With r²SCAN with the coupling to phonons, we obtain for Ti5Si3 in P63/mcm a Sommerfeld coefficient γ (r2SCAN, SOC-corrected where applicable) of 10.85 mJ/(mol K²).